DFT results

- monoclinic bismuth iron gallium oxide Bi2FeGaO6 (#8): r2SCAN+U largest spin moment within a sphere 3.76 μB